Relaxed structures from a DFT study of the etch step (*O)SiF3 + HF(g) + H2O(g) → *OH + H2O(g) + SiF4(g) (HF breaking the last Si-O back bond, with H2O as the proton's relay; once the site has reacted with 2 HF) on amorphous SiO2 with 1.4 free OH per nm²

They can include metastable forms, forms that only their symmetry keeps from distorting, and reference structures, such as a clean host or a free molecule. Many lattices were held, and may come from another functional. Learned potentials proposed many of the starting structures, and made any amorphous part.

A slab (4 F, 12 H, 58 O and 29 Si atoms), relaxed in r2SCAN+rVV10 with the first 34 atoms held:
103
Lattice="12.0481 0 0 -0.1842 12.0409 0 0 0 25" pbc="T T F"
H 6.495 8.504 6
H 1.397 2.37 6.221
H 5.891 4.253 6.189
H 11.44 11.547 6.235
O 0.269 11.591 6.618
O 0.771 2.226 6.933
O 8.161 3.645 7.092
H 10.633 4.226 7.212
Si 6.606 3.958 7.436
Si 6.571 8.685 7.449
Si 0.771 0.764 7.654
O 7.192 10.182 7.744
H 2.94 4.14 7.884
Si 9.444 3.98 8.027
O 5.941 2.668 8.148
O 7.549 7.546 8.092
O 5.076 8.57 8.086
O 2.237 0.405 8.21
O 6.488 5.182 8.481
O 9.145 0.083 8.704
O 11.695 0.874 8.784
O 9.067 5.368 8.81
O 3.884 10.753 8.875
O 9.703 2.679 8.951
Si 7.654 6.183 8.968
Si 7.948 10.878 9.001
Si 3.326 0.06 9.347
Si 10.2 1.178 9.301
Si 4.285 9.267 9.312
O 8.806 9.659 9.647
O 2.968 8.441 9.835
O 6.863 11.426 10.101
O 5.329 9.28 10.562
O 2.308 11.819 10.685
Si 3.05 4.29 9.37
O 4.469 1.136 9.631
Si 5.362 2.456 9.621
O 3.123 5.882 9.555
O 4.421 3.692 10.031
O 1.82 3.643 10.214
O 6.687 2.324 10.539
O 7.315 6.403 10.537
Si 2.879 7.043 10.624
O 10.345 1.057 10.889
O 1.444 6.878 11.307
Si 9.115 9.45 11.263
O 9.074 3.209 11.58
O 11.747 3.183 11.665
Si 1.309 3.354 11.739
O 4.125 7.099 11.69
O 8.973 7.914 11.749
O 10.551 10.047 11.669
Si 7.045 11.53 11.704
Si 7.668 2.462 11.778
Si 10.431 2.321 11.91
Si 5.025 8.448 11.946
Si 7.661 6.993 12.004
Si 1.964 0.294 12.147
O 7.969 10.282 12.077
O 8.124 0.865 12.203
O 1.968 1.939 12.231
O 6.429 7.931 12.536
O 0.271 11.825 12.46
O 11.362 6.031 12.646
O 5.721 11.792 12.583
O 1.591 4.672 12.677
Si 0.913 6.198 12.691
O 4.199 9.398 12.917
O 6.843 3.028 13.006
Si 11.221 10.739 12.992
O 7.777 5.835 13.144
O 2.787 11.69 13.24
H 4.896 5.949 13.298
O 10.283 1.737 13.388
H 10.864 6.337 13.421
O -0.034 9.569 13.781
Si 9.068 0.607 13.922
O 1.363 7.239 13.862
O 9.999 11.411 13.868
Si 3.519 10.43 13.96
O 5.255 5.526 14.086
Si 5.942 11.984 14.246
O 7.539 11.658 14.391
Si 6.82 5.531 14.463
Si 7.04 2.622 14.579
F 8.706 8.553 14.564
Si 1.057 8.675 14.611
H 10.501 3.317 14.689
O 5.896 1.475 14.804
O 2.423 9.562 14.769
O 4.758 11.047 14.845
O 8.463 1.89 14.863
O 7.064 4.097 15.248
F 10.432 6.348 15.178
H 10.431 5.353 15.28
O 10.409 3.924 15.446
O 7.217 6.646 15.571
Si 7.88 8.075 15.813
H 9.595 3.622 15.868
O 0.518 8.385 16.099
F 6.757 9.138 16.077
H 11.839 7.753 16.169
F 8.824 8.05 17.06

A slab (4 F, 12 H, 58 O and 29 Si atoms), relaxed in r2SCAN+rVV10 with the first 34 atoms held:
103
Lattice="12.0481 0 0 -0.1842 12.0409 0 0 0 25" pbc="T T F"
H 6.495 8.504 6
H 1.397 2.37 6.221
H 5.891 4.253 6.189
H 11.44 11.547 6.235
O 0.269 11.591 6.618
O 0.771 2.226 6.933
O 8.161 3.645 7.092
H 10.633 4.226 7.212
Si 6.606 3.958 7.436
Si 6.571 8.685 7.449
Si 0.771 0.764 7.654
O 7.192 10.182 7.744
H 2.94 4.14 7.884
Si 9.444 3.98 8.027
O 5.941 2.668 8.148
O 7.549 7.546 8.092
O 5.076 8.57 8.086
O 2.237 0.405 8.21
O 6.488 5.182 8.481
O 9.145 0.083 8.704
O 11.695 0.874 8.784
O 9.067 5.368 8.81
O 3.884 10.753 8.875
O 9.703 2.679 8.951
Si 7.654 6.183 8.968
Si 7.948 10.878 9.001
Si 3.326 0.06 9.347
Si 10.2 1.178 9.301
Si 4.285 9.267 9.312
O 8.806 9.659 9.647
O 2.968 8.441 9.835
O 6.863 11.426 10.101
O 5.329 9.28 10.562
O 2.308 11.819 10.685
Si 3.06 4.297 9.369
O 3.121 5.887 9.541
O 4.465 1.136 9.635
Si 5.362 2.451 9.615
O 4.43 3.691 10.034
O 1.829 3.659 10.221
O 6.718 2.279 10.482
O 7.336 6.388 10.549
Si 2.892 7.043 10.624
O 10.333 1.074 10.896
O 1.463 6.88 11.322
Si 9.115 9.441 11.269
O 9.053 3.227 11.585
O 11.743 3.203 11.639
Si 7.649 2.468 11.747
Si 1.307 3.37 11.737
O 4.139 7.09 11.667
O 10.554 10.03 11.691
Si 7.044 11.523 11.698
O 8.965 7.91 11.78
Si 10.423 2.357 11.891
Si 5.024 8.429 11.941
Si 7.636 6.984 12.029
Si 1.96 0.306 12.141
O 7.982 10.294 12.083
O 8.128 0.874 12.212
O 1.959 1.952 12.231
O 0.257 11.857 12.44
O 6.44 7.962 12.524
O 11.352 5.971 12.61
O 5.719 11.795 12.566
O 1.562 4.673 12.702
Si 0.897 6.205 12.692
O 6.741 3.023 12.913
O 4.19 9.406 12.882
H 10.804 6.642 13.043
Si 11.211 10.776 12.996
O 7.757 5.844 13.184
O 2.789 11.71 13.234
O 10.289 1.809 13.4
O -0.022 9.669 13.84
O 9.967 11.479 13.822
Si 9.01 0.649 13.884
O 1.283 7.27 13.866
Si 3.518 10.429 13.928
Si 5.915 11.985 14.227
O 7.514 11.703 14.408
Si 6.902 2.652 14.493
H 10.613 2.911 14.527
F 10.258 7.656 14.475
Si 1.046 8.711 14.626
O 2.433 9.57 14.737
O 5.811 1.473 14.753
O 8.375 1.985 14.76
Si 7.346 5.587 14.777
O 4.765 11.018 14.83
O 6.755 4.1 15.156
O 6.217 6.623 15.265
O 10.615 3.45 15.391
H 10.886 4.472 15.362
H 6.561 7.485 15.532
O 8.755 5.619 15.581
F 11.132 5.8 15.584
H 9.682 3.424 15.675
Si 9.74 6.916 15.82
F 8.518 8.006 15.993
O 0.589 8.483 16.146
H 0.292 7.629 16.469
F 10.357 7.214 17.257

A slab (4 F, 12 H, 58 O and 29 Si atoms), relaxed in r2SCAN+rVV10 with the first 34 atoms held:
103
Lattice="12.0481 0 0 -0.1842 12.0409 0 0 0 25" pbc="T T F"
H 6.495 8.504 6
H 1.397 2.37 6.221
H 5.891 4.253 6.189
H 11.44 11.547 6.235
O 0.269 11.591 6.618
O 0.771 2.226 6.933
O 8.161 3.645 7.092
H 10.633 4.226 7.212
Si 6.606 3.958 7.436
Si 6.571 8.685 7.449
Si 0.771 0.764 7.654
O 7.192 10.182 7.744
H 2.94 4.14 7.884
Si 9.444 3.98 8.027
O 5.941 2.668 8.148
O 7.549 7.546 8.092
O 5.076 8.57 8.086
O 2.237 0.405 8.21
O 6.488 5.182 8.481
O 9.145 0.083 8.704
O 11.695 0.874 8.784
O 9.067 5.368 8.81
O 3.884 10.753 8.875
O 9.703 2.679 8.951
Si 7.654 6.183 8.968
Si 7.948 10.878 9.001
Si 3.326 0.06 9.347
Si 10.2 1.178 9.301
Si 4.285 9.267 9.312
O 8.806 9.659 9.647
O 2.968 8.441 9.835
O 6.863 11.426 10.101
O 5.329 9.28 10.562
O 2.308 11.819 10.685
Si 3.051 4.298 9.373
O 4.465 1.141 9.636
Si 5.364 2.457 9.619
O 3.089 5.889 9.56
O 4.423 3.697 10.028
O 1.822 3.663 10.234
O 6.711 2.313 10.504
O 7.322 6.39 10.542
Si 2.868 7.051 10.637
O 10.366 1.066 10.889
Si 9.123 9.442 11.27
O 1.433 6.872 11.351
O 9.081 3.218 11.587
O 11.751 3.224 11.689
O 4.105 7.107 11.687
O 10.57 10.01 11.696
Si 7.062 11.532 11.7
Si 7.67 2.464 11.759
Si 1.322 3.364 11.755
O 8.964 7.902 11.754
Si 10.445 2.331 11.898
Si 5.015 8.439 11.944
Si 7.629 6.992 12.018
Si 1.974 0.303 12.146
O 7.992 10.292 12.08
O 8.148 0.872 12.188
O 1.977 1.95 12.235
O 0.268 11.862 12.428
O 6.427 7.956 12.52
O 5.744 11.808 12.58
O 1.605 4.665 12.73
Si 0.989 6.204 12.77
O 11.417 5.933 12.894
O 4.202 9.424 12.892
O 6.803 3.024 12.954
Si 11.247 10.76 12.993
O 7.749 5.835 13.155
H 10.904 6.719 13.172
O 2.804 11.716 13.242
O 10.308 1.778 13.392
O 0.073 9.666 13.798
O 10.013 11.447 13.84
Si 9.074 0.638 13.909
H 10.878 4.807 13.935
O 1.39 7.293 13.9
Si 3.555 10.456 13.949
Si 5.967 12 14.241
F 10.234 7.845 14.328
H 10.2 3.343 14.386
O 7.563 11.697 14.4
Si 6.997 2.647 14.533
O 10.491 4.245 14.689
Si 7.29 5.628 14.742
Si 1.115 8.744 14.662
O 5.885 1.483 14.788
O 8.456 1.968 14.785
O 2.497 9.598 14.793
O 4.806 11.042 14.838
F 8.076 8.148 15.097
O 6.899 4.101 15.194
H 9.757 4.807 15.157
O 5.997 6.485 15.156
H 6.152 7.437 15.169
O 8.7 5.877 15.554
Si 9.444 7.391 15.69
F 10.837 6.592 16.188
O 0.64 8.502 16.165
H 0.036 7.766 16.358
F 9.441 8.29 16.999

A slab (4 F, 12 H, 58 O and 29 Si atoms), relaxed in r2SCAN+rVV10 with the first 34 atoms held:
103
Lattice="12.0481 0 0 -0.1842 12.0409 0 0 0 25" pbc="T T F"
H 6.495 8.504 6
H 1.397 2.37 6.221
H 5.891 4.253 6.189
H 11.44 11.547 6.235
O 0.269 11.591 6.618
O 0.771 2.226 6.933
O 8.161 3.645 7.092
H 10.633 4.226 7.212
Si 6.606 3.958 7.436
Si 6.571 8.685 7.449
Si 0.771 0.764 7.654
O 7.192 10.182 7.744
H 2.94 4.14 7.884
Si 9.444 3.98 8.027
O 5.941 2.668 8.148
O 7.549 7.546 8.092
O 5.076 8.57 8.086
O 2.237 0.405 8.21
O 6.488 5.182 8.481
O 9.145 0.083 8.704
O 11.695 0.874 8.784
O 9.067 5.368 8.81
O 3.884 10.753 8.875
O 9.703 2.679 8.951
Si 7.654 6.183 8.968
Si 7.948 10.878 9.001
Si 3.326 0.06 9.347
Si 10.2 1.178 9.301
Si 4.285 9.267 9.312
O 8.806 9.659 9.647
O 2.968 8.441 9.835
O 6.863 11.426 10.101
O 5.329 9.28 10.562
O 2.308 11.819 10.685
Si 3.044 4.293 9.376
O 4.466 1.139 9.633
Si 5.361 2.457 9.62
O 3.095 5.884 9.559
O 4.418 3.693 10.028
O 1.818 3.658 10.241
O 6.698 2.321 10.517
O 7.339 6.389 10.544
Si 2.893 7.05 10.634
O 10.353 1.05 10.886
O 1.461 6.906 11.345
Si 9.125 9.442 11.265
O 9.072 3.2 11.601
O 11.723 3.199 11.663
O 4.141 7.098 11.674
O 10.571 10.004 11.692
Si 7.055 11.525 11.702
Si 7.661 2.452 11.772
Si 1.284 3.356 11.754
O 9.007 7.887 11.755
Si 10.428 2.305 11.918
Si 5.037 8.435 11.944
Si 7.65 6.992 12.013
O 7.988 10.28 12.076
Si 1.971 0.288 12.154
O 8.128 0.861 12.188
O 1.933 1.935 12.239
H 10.798 6.802 12.514
O 6.468 7.977 12.496
O 0.299 11.77 12.488
O 5.737 11.791 12.588
O 1.531 4.672 12.72
O 11.358 6.031 12.685
Si 0.933 6.218 12.72
O 4.22 9.406 12.904
O 6.807 3.022 12.974
Si 11.224 10.712 13.025
O 7.753 5.833 13.155
O 2.836 11.723 13.23
O 10.313 1.697 13.382
O -0.062 9.534 13.844
Si 9.086 0.612 13.929
O 1.345 7.243 13.909
Si 3.556 10.447 13.938
O 9.995 11.391 13.871
H 10.661 4.849 13.975
Si 5.962 11.995 14.248
O 7.556 11.679 14.405
Si 7.028 2.641 14.548
F 8.969 8.266 14.588
H 10.127 3.549 14.684
Si 7.277 5.644 14.721
Si 1.089 8.698 14.659
O 2.45 9.589 14.731
O 5.901 1.484 14.802
O 8.471 1.942 14.805
O 10.353 4.482 14.825
O 4.793 11.04 14.847
O 6.01 6.595 14.983
O 6.956 4.111 15.208
H 9.349 5.49 15.477
O 8.558 6.105 15.663
H 5.857 6.913 15.878
Si 9.015 7.998 16.16
O 0.706 8.468 16.194
H -0.103 8.019 16.463
F 9.445 9.471 16.612
F 10.32 7.261 16.736
F 7.626 7.936 16.93

A slab (4 F, 12 H, 58 O and 29 Si atoms), relaxed in r2SCAN+rVV10 with the first 34 atoms held:
103
Lattice="12.0481 0 0 -0.1842 12.0409 0 0 0 25" pbc="T T F"
H 6.495 8.504 6
H 1.397 2.37 6.221
H 5.891 4.253 6.189
H 11.44 11.547 6.235
O 0.269 11.591 6.618
O 0.771 2.226 6.933
O 8.161 3.645 7.092
H 10.633 4.226 7.212
Si 6.606 3.958 7.436
Si 6.571 8.685 7.449
Si 0.771 0.764 7.654
O 7.192 10.182 7.744
H 2.94 4.14 7.884
Si 9.444 3.98 8.027
O 5.941 2.668 8.148
O 7.549 7.546 8.092
O 5.076 8.57 8.086
O 2.237 0.405 8.21
O 6.488 5.182 8.481
O 9.145 0.083 8.704
O 11.695 0.874 8.784
O 9.067 5.368 8.81
O 3.884 10.753 8.875
O 9.703 2.679 8.951
Si 7.654 6.183 8.968
Si 7.948 10.878 9.001
Si 3.326 0.06 9.347
Si 10.2 1.178 9.301
Si 4.285 9.267 9.312
O 8.806 9.659 9.647
O 2.968 8.441 9.835
O 6.863 11.426 10.101
O 5.329 9.28 10.562
O 2.308 11.819 10.685
Si 3.043 4.293 9.377
O 4.466 1.139 9.634
Si 5.361 2.457 9.62
O 3.094 5.884 9.561
O 4.418 3.693 10.029
O 1.818 3.66 10.245
O 6.697 2.321 10.519
O 7.34 6.39 10.544
Si 2.893 7.051 10.635
O 10.355 1.051 10.886
O 1.463 6.907 11.35
Si 9.125 9.443 11.265
O 9.072 3.2 11.601
O 11.723 3.202 11.668
O 4.142 7.099 11.675
O 10.571 10.005 11.691
Si 7.055 11.524 11.702
Si 7.662 2.451 11.772
Si 1.284 3.357 11.757
O 9.008 7.888 11.755
Si 10.428 2.305 11.918
Si 5.037 8.435 11.945
Si 7.651 6.993 12.014
O 7.988 10.279 12.076
Si 1.972 0.288 12.154
O 8.129 0.86 12.188
O 1.933 1.936 12.241
H 10.8 6.802 12.513
O 6.467 7.977 12.496
O 0.301 11.769 12.49
O 5.738 11.791 12.588
O 1.532 4.672 12.725
O 11.36 6.032 12.689
Si 0.935 6.219 12.724
O 4.22 9.407 12.902
O 6.81 3.021 12.977
Si 11.225 10.711 13.025
O 7.754 5.835 13.155
O 2.839 11.727 13.23
O 10.312 1.698 13.382
O -0.065 9.53 13.844
Si 9.086 0.61 13.929
O 1.347 7.243 13.915
Si 3.557 10.449 13.936
O 9.997 11.39 13.871
H 10.667 4.844 13.968
Si 5.963 11.994 14.248
O 7.557 11.677 14.405
Si 7.032 2.638 14.55
F 8.94 8.261 14.595
H 10.134 3.538 14.668
Si 7.283 5.639 14.72
Si 1.09 8.699 14.659
O 2.449 9.593 14.727
O 5.903 1.482 14.803
O 8.473 1.938 14.808
O 10.359 4.471 14.815
O 4.793 11.041 14.847
O 6.018 6.596 14.981
O 6.958 4.108 15.21
H 9.355 5.477 15.476
O 8.566 6.093 15.663
H 5.789 6.82 15.887
Si 9.022 7.988 16.166
O 0.711 8.472 16.195
H -0.103 8.03 16.463
F 9.456 9.462 16.611
F 10.341 7.254 16.713
F 7.658 7.909 16.974

A slab (4 F, 12 H, 58 O and 29 Si atoms), relaxed in r2SCAN+rVV10 with the first 34 atoms held:
103
Lattice="12.0481 0 0 -0.1842 12.0409 0 0 0 25" pbc="T T F"
H 6.495 8.504 6
H 1.397 2.37 6.221
H 5.891 4.253 6.189
H 11.44 11.547 6.235
O 0.269 11.591 6.618
O 0.771 2.226 6.933
O 8.161 3.645 7.092
H 10.633 4.226 7.212
Si 6.606 3.958 7.436
Si 6.571 8.685 7.449
Si 0.771 0.764 7.654
O 7.192 10.182 7.744
H 2.94 4.14 7.884
Si 9.444 3.98 8.027
O 5.941 2.668 8.148
O 7.549 7.546 8.092
O 5.076 8.57 8.086
O 2.237 0.405 8.21
O 6.488 5.182 8.481
O 9.145 0.083 8.704
O 11.695 0.874 8.784
O 9.067 5.368 8.81
O 3.884 10.753 8.875
O 9.703 2.679 8.951
Si 7.654 6.183 8.968
Si 7.948 10.878 9.001
Si 3.326 0.06 9.347
Si 10.2 1.178 9.301
Si 4.285 9.267 9.312
O 8.806 9.659 9.647
O 2.968 8.441 9.835
O 6.863 11.426 10.101
O 5.329 9.28 10.562
O 2.308 11.819 10.685
Si 3.045 4.291 9.376
O 4.465 1.139 9.633
Si 5.362 2.456 9.62
O 3.096 5.883 9.556
O 4.419 3.693 10.029
O 1.819 3.656 10.241
O 6.699 2.314 10.517
O 7.35 6.394 10.546
Si 2.897 7.049 10.631
O 10.349 1.048 10.886
O 1.465 6.911 11.341
Si 9.12 9.442 11.265
O 9.07 3.198 11.597
O 11.723 3.193 11.659
O 4.146 7.095 11.67
O 10.568 10.011 11.683
Si 7.05 11.525 11.701
Si 7.658 2.456 11.774
Si 1.282 3.356 11.752
O 9.009 7.894 11.776
Si 10.424 2.305 11.917
Si 5.04 8.431 11.944
Si 7.654 6.985 12.026
O 7.985 10.282 12.076
Si 1.971 0.291 12.151
O 8.123 0.859 12.195
O 1.935 1.937 12.24
H 10.782 6.798 12.472
O 6.47 7.979 12.497
O 0.297 11.777 12.483
O 11.349 6.033 12.649
O 5.729 11.791 12.583
O 1.525 4.674 12.715
Si 0.919 6.216 12.704
O 4.213 9.399 12.901
O 6.802 3.026 12.973
Si 11.218 10.723 13.012
O 7.773 5.845 13.173
O 2.828 11.719 13.231
O 10.307 1.693 13.379
O -0.078 9.545 13.846
Si 9.072 0.615 13.92
O 1.323 7.242 13.901
Si 3.551 10.442 13.933
O 9.987 11.392 13.865
H 10.665 4.812 13.962
Si 5.951 11.999 14.242
O 7.544 11.665 14.403
Si 7.021 2.65 14.55
Si 1.078 8.697 14.64
H 10.209 3.499 14.673
F 8.964 8.699 14.673
O 2.439 9.585 14.726
O 5.891 1.485 14.793
O 8.457 1.93 14.8
O 10.427 4.431 14.824
Si 7.332 5.654 14.762
O 4.786 11.037 14.844
O 6.033 6.593 14.977
O 6.946 4.109 15.215
H 9.34 5.544 15.591
O 8.554 6.131 15.706
H 5.728 6.727 15.878
O 0.679 8.462 16.177
Si 8.91 8.864 16.228
H 11.914 8.013 16.421
F 9.212 10.358 16.583
F 7.5 8.524 16.805
F 10.047 8.031 16.926

A slab (4 F, 12 H, 58 O and 29 Si atoms), relaxed in r2SCAN+rVV10 with the first 34 atoms held:
103
Lattice="12.0481 0 0 -0.1842 12.0409 0 0 0 25" pbc="T T F"
H 6.495 8.504 6
H 1.397 2.37 6.221
H 5.891 4.253 6.189
H 11.44 11.547 6.235
O 0.269 11.591 6.618
O 0.771 2.226 6.933
O 8.161 3.645 7.092
H 10.633 4.226 7.212
Si 6.606 3.958 7.436
Si 6.571 8.685 7.449
Si 0.771 0.764 7.654
O 7.192 10.182 7.744
H 2.94 4.14 7.884
Si 9.444 3.98 8.027
O 5.941 2.668 8.148
O 7.549 7.546 8.092
O 5.076 8.57 8.086
O 2.237 0.405 8.21
O 6.488 5.182 8.481
O 9.145 0.083 8.704
O 11.695 0.874 8.784
O 9.067 5.368 8.81
O 3.884 10.753 8.875
O 9.703 2.679 8.951
Si 7.654 6.183 8.968
Si 7.948 10.878 9.001
Si 3.326 0.06 9.347
Si 10.2 1.178 9.301
Si 4.285 9.267 9.312
O 8.806 9.659 9.647
O 2.968 8.441 9.835
O 6.863 11.426 10.101
O 5.329 9.28 10.562
O 2.308 11.819 10.685
Si 3.048 4.29 9.375
O 4.465 1.138 9.634
Si 5.365 2.455 9.62
O 3.092 5.882 9.552
O 4.422 3.692 10.029
O 1.821 3.657 10.24
O 6.71 2.306 10.503
O 7.35 6.397 10.548
Si 2.898 7.047 10.628
O 10.345 1.051 10.886
O 1.469 6.913 11.345
Si 9.116 9.439 11.262
O 9.072 3.197 11.602
O 11.735 3.184 11.668
O 4.151 7.088 11.662
O 10.565 10.019 11.656
Si 7.047 11.52 11.702
Si 7.659 2.453 11.767
Si 1.294 3.355 11.755
O 9.002 7.897 11.786
Si 10.428 2.304 11.92
Si 5.038 8.427 11.942
Si 7.654 6.975 12.035
Si 1.965 0.3 12.144
O 7.978 10.274 12.075
O 8.122 0.854 12.195
O 1.968 1.945 12.242
O 0.262 11.846 12.431
O 6.463 7.967 12.513
H 10.786 6.803 12.56
O 5.724 11.781 12.581
O 1.536 4.675 12.715
O 11.361 6.031 12.664
Si 0.929 6.215 12.708
O 4.2 9.385 12.903
O 6.781 3.014 12.952
Si 11.218 10.76 12.965
O 7.786 5.842 13.184
O 2.779 11.68 13.24
O 10.306 1.696 13.383
O 0.011 9.617 13.751
O 9.977 11.391 13.83
Si 9.062 0.618 13.908
O 1.345 7.243 13.905
Si 3.537 10.423 13.942
H 10.732 4.797 13.973
Si 5.947 11.99 14.242
O 7.542 11.662 14.403
Si 6.999 2.651 14.533
Si 1.06 8.714 14.593
H 10.269 3.481 14.67
F 9.728 8.391 14.735
O 5.879 1.476 14.784
O 8.438 1.937 14.78
O 10.521 4.402 14.836
Si 7.35 5.648 14.791
O 2.454 9.548 14.768
O 4.777 11.028 14.838
O 6.064 6.565 15.131
O 6.905 4.11 15.186
H 9.401 5.485 15.544
H 6.252 7.45 15.459
O 8.616 6.068 15.697
O 0.363 8.502 16.036
Si 9.313 8.74 16.206
F 7.741 8.717 16.295
F 9.753 10.212 16.509
H 0.665 7.803 16.62
F 9.944 7.833 17.305

A slab (4 F, 12 H, 58 O and 29 Si atoms), relaxed in r2SCAN+rVV10 with the first 34 atoms held:
103
Lattice="12.0481 0 0 -0.1842 12.0409 0 0 0 25" pbc="T T F"
H 6.495 8.504 6
H 1.397 2.37 6.221
H 5.891 4.253 6.189
H 11.44 11.547 6.235
O 0.269 11.591 6.618
O 0.771 2.226 6.933
O 8.161 3.645 7.092
H 10.633 4.226 7.212
Si 6.606 3.958 7.436
Si 6.571 8.685 7.449
Si 0.771 0.764 7.654
O 7.192 10.182 7.744
H 2.94 4.14 7.884
Si 9.444 3.98 8.027
O 5.941 2.668 8.148
O 7.549 7.546 8.092
O 5.076 8.57 8.086
O 2.237 0.405 8.21
O 6.488 5.182 8.481
O 9.145 0.083 8.704
O 11.695 0.874 8.784
O 9.067 5.368 8.81
O 3.884 10.753 8.875
O 9.703 2.679 8.951
Si 7.654 6.183 8.968
Si 7.948 10.878 9.001
Si 3.326 0.06 9.347
Si 10.2 1.178 9.301
Si 4.285 9.267 9.312
O 8.806 9.659 9.647
O 2.968 8.441 9.835
O 6.863 11.426 10.101
O 5.329 9.28 10.562
O 2.308 11.819 10.685
Si 3.048 4.29 9.375
O 4.472 1.134 9.63
Si 5.365 2.454 9.623
O 3.129 5.882 9.561
O 4.418 3.687 10.032
O 1.816 3.662 10.233
O 6.692 2.333 10.537
O 7.325 6.41 10.537
Si 2.894 7.047 10.628
O 10.343 1.039 10.882
O 1.461 6.891 11.319
Si 9.115 9.451 11.263
O 9.076 3.193 11.609
O 11.725 3.177 11.656
Si 1.283 3.349 11.747
O 4.139 7.105 11.692
O 10.554 10.029 11.674
Si 7.044 11.526 11.706
Si 7.663 2.45 11.789
O 9.002 7.898 11.756
Si 10.428 2.288 11.92
Si 7.661 6.99 12.009
Si 5.033 8.458 11.953
Si 1.956 0.288 12.149
O 7.962 10.268 12.074
O 8.119 0.854 12.192
O 1.947 1.936 12.23
H 10.79 6.818 12.531
O 6.445 7.944 12.53
O 0.268 11.806 12.461
O 11.342 6.028 12.616
O 5.724 11.787 12.593
O 1.526 4.669 12.702
Si 0.913 6.206 12.691
O 4.208 9.405 12.924
O 6.834 3.019 13.01
Si 11.22 10.724 13.006
O 7.786 5.837 13.145
O 2.784 11.691 13.237
H 4.926 5.985 13.313
O 10.307 1.665 13.373
H 10.571 4.744 13.836
O -0.037 9.544 13.778
Si 9.088 0.594 13.937
O 1.338 7.234 13.868
O 9.992 11.367 13.886
Si 3.518 10.436 13.966
O 5.274 5.58 14.114
Si 5.947 11.989 14.258
O 7.547 11.665 14.4
Si 6.84 5.539 14.487
Si 7.06 2.626 14.589
F 8.789 8.513 14.572
Si 1.052 8.672 14.636
O 5.919 1.478 14.823
O 8.498 1.912 14.84
H 9.997 3.631 14.801
O 10.522 4.444 14.76
O 2.421 9.559 14.762
O 4.746 11.071 14.85
O 7.059 4.098 15.249
H 10.41 5.702 15.563
O 7.281 6.637 15.59
Si 7.813 8.133 15.747
F 6.59 9.117 15.659
F 10.4 6.606 15.939
O 0.53 8.386 16.121
H 11.847 7.753 16.215
F 8.507 8.368 17.122

A slab (4 F, 12 H, 58 O and 29 Si atoms), relaxed in r2SCAN+rVV10 with the first 34 atoms held:
103
Lattice="12.0481 0 0 -0.1842 12.0409 0 0 0 25" pbc="T T F"
H 6.495 8.504 6
H 1.397 2.37 6.221
H 5.891 4.253 6.189
H 11.44 11.547 6.235
O 0.269 11.591 6.618
O 0.771 2.226 6.933
O 8.161 3.645 7.092
H 10.633 4.226 7.212
Si 6.606 3.958 7.436
Si 6.571 8.685 7.449
Si 0.771 0.764 7.654
O 7.192 10.182 7.744
H 2.94 4.14 7.884
Si 9.444 3.98 8.027
O 5.941 2.668 8.148
O 7.549 7.546 8.092
O 5.076 8.57 8.086
O 2.237 0.405 8.21
O 6.488 5.182 8.481
O 9.145 0.083 8.704
O 11.695 0.874 8.784
O 9.067 5.368 8.81
O 3.884 10.753 8.875
O 9.703 2.679 8.951
Si 7.654 6.183 8.968
Si 7.948 10.878 9.001
Si 3.326 0.06 9.347
Si 10.2 1.178 9.301
Si 4.285 9.267 9.312
O 8.806 9.659 9.647
O 2.968 8.441 9.835
O 6.863 11.426 10.101
O 5.329 9.28 10.562
O 2.308 11.819 10.685
Si 3.05 4.29 9.372
O 4.471 1.135 9.633
Si 5.365 2.455 9.622
O 3.121 5.881 9.561
O 4.421 3.69 10.032
O 1.819 3.645 10.218
O 6.693 2.325 10.535
O 7.314 6.403 10.537
Si 2.878 7.045 10.629
O 10.35 1.057 10.886
O 1.444 6.876 11.317
Si 9.118 9.45 11.263
O 9.078 3.203 11.598
O 11.747 3.185 11.681
Si 1.309 3.354 11.742
O 4.124 7.104 11.693
O 8.976 7.913 11.747
O 10.554 10.043 11.671
Si 7.049 11.53 11.703
Si 7.67 2.457 11.78
Si 10.434 2.312 11.917
Si 5.028 8.451 11.948
Si 7.662 6.994 12.003
Si 1.966 0.29 12.149
O 7.972 10.281 12.078
O 8.129 0.861 12.198
O 1.963 1.936 12.234
O 6.432 7.933 12.535
O 0.278 11.812 12.467
O 5.731 11.796 12.592
O 1.592 4.668 12.689
O 11.37 6.032 12.682
Si 0.921 6.2 12.706
O 4.206 9.403 12.92
O 6.835 3.018 13.003
Si 11.226 10.727 12.998
O 7.775 5.837 13.142
O 2.797 11.696 13.241
H 4.889 5.954 13.286
O 10.309 1.691 13.377
H 10.87 6.322 13.463
O -0.027 9.554 13.78
Si 9.088 0.601 13.921
O 1.383 7.236 13.876
O 10.003 11.385 13.882
Si 3.528 10.436 13.964
O 5.246 5.521 14.069
Si 5.954 11.99 14.254
O 7.553 11.675 14.403
Si 6.809 5.539 14.457
Si 7.048 2.632 14.58
F 8.728 8.536 14.568
Si 1.069 8.675 14.618
O 5.916 1.478 14.821
O 8.49 1.919 14.846
H 11.138 3.511 14.774
O 2.43 9.569 14.772
O 4.767 11.055 14.849
O 7.06 4.107 15.239
F 10.386 6.313 15.217
H 9.725 3.304 15.304
H 10.396 5.321 15.324
O 10.508 3.88 15.403
O 7.185 6.664 15.56
Si 7.868 8.082 15.804
F 6.758 9.168 16.03
O 0.534 8.389 16.109
H 11.848 7.769 16.192
F 8.781 8.058 17.074
